Computed values

With r²SCAN, we obtain for tetragonal Fe4Co3 (I4/mmm) a bulk modulus B of 198 GPa. With r²SCAN, we obtain for tetragonal LiPd2Ga (P4/mmm) a bulk modulus B of 129 GPa. Calculations on hexagonal Ba3GaN3 (P6_3/m) with r²SCAN yield a bulk modulus B of 45 GPa. With r²SCAN+rVV10, we obtain for LiBaSb (P63/mmc) a bulk modulus B of 33 GPa. With r²SCAN+rVV10, we obtain for Zr2RhPtCuSn2 (R3m) a bulk modulus B of 156 GPa. With r²SCAN, we obtain for AgPd2Al5O8(OH)2 (P2/m) a bulk modulus B of 166 GPa. With r²SCAN, we obtain for rhombohedral ordered Sr0.5Ca1.5Al3O6 (R3m) a bulk modulus B of 50 GPa. With r²SCAN, we obtain for trigonal Rh6Sn5Bi (P3) a bulk modulus B of 144 GPa.